crystal; case; method; remark; result
amorphous InGaZnO₄ generated with a cooling rate of 270 K/ps; "In atom (bonded to 5 O; 2.90 Å from the defect) at interstitial H (charge +1; as a hydroxyl; nearest metals Zn at 2.3 Å, In at 2.5 Å, Zn at 2.8 Å, In at 2.9 Å and Zn at 3.1 Å)"; r2SCAN; "such values missed their lab check, which had only other elements; a learned potential made the glass"; "¹¹⁵In quadrupole coupling C_Q (eQV_zz/h) -221 MHz; electric field gradient asymmetry parameter 0.30"
AlH₂(acetylacetonate) adsorbed on Al/Ir-terminated IrAl(110); acac: acetylacetonate; optB88-vdW//rev-vdW-DF2; "the same calculation in rev-vdW-DF2 missed its lab check on binding energies; a bond is so stretched that an adsorbate may be little more than its pieces"; "harmonic ΔG_ads at 200 °C, 10 Pa -2.14 eV; harmonic ΔG_ads at 300 °C, 10 Pa -1.87 eV; harmonic ΔG_ads at 400 °C, 10 Pa -1.59 eV"
amorphous HfO2 with 6.7 OH per nm²; reaction HfCl4 → HfCl3* + Cl*, 1.19 nm² cell; HSE06-D3(BJ)//r²SCAN+rVV10; "not checked against measurements; one patch of a glass that a learned potential made"; ΔEr for forming the adsorbed products from the non-interacting reactants -2.81 eV
hydroxylated α-Al₂O₃(0001) surface (15.3 bridging OH nm⁻²); "reaction O-AlMeCl* + H2O → O-AlCl(OH)* + CH4 (co-reactant's ligand exchange; following O-H* + AlMe2Cl → O-AlMeCl* + CH4; the grafted Al is bonded to one O and two OH of the surface), 1.37 nm² cell"; r²SCAN+rVV10; -; length of the newly formed Al-O bond in the product 1.78 Å
tricarbonyl(1,3-cyclohexadiene)ruthenium adsorbed on 4H-SiC(0001), with one OH on each top Si atom; coverage 1.02 per nm², intact; r²SCAN+rVV10; an idealized termination; shortest O-H···O hydrogen bond length, from surface H to acceptor O 2.30 Å
gas-phase dissociation TaCl4(SMe)⁻ → TaCl3(SMe)⁻ + Cl; -; ωB97M-V//ωB97X-D3(BJ); not checked against measurements; dissociation energy at 0 K 4.54 eV
Hf_Si in TiSi₂(111) (C54 phase, Si termination, depth 3.1 Å); axes a < b < c; rev-vdW-DF2; the clean surface is partly reconstructed; "vertical position of Hf above the clean surface's outermost atoms -3.03 Å; off-site displacement of Hf 0.13 Å; shortest Hf–Si distance 2.70 Å; shortest Hf–Ti distance 2.74 Å; Bader charge on Hf 0.92 e; maximum relaxation distance of any host atom 0.31 Å"
amorphous WO3 with 4.1 OH per nm² (a model of tungsten's native oxide); reaction O-H* + Ru(dmpd)2 → O-Ru(dmpd)* + Hdmpd (Ru(dmpd)2 = bis(2,4-dimethylpentadienyl)ruthenium), 1.46 nm² cell; HSE06-D3(BJ)//r²SCAN+rVV10; "not checked against measurements; one patch of a glass that a learned potential made"; "ΔEr for forming the adsorbed products from the non-interacting reactants -1.41 eV; ΔEr for non-interacting reactants going to non-interacting products -0.38 eV; byproduct desorption energy, E_des 1.03 eV"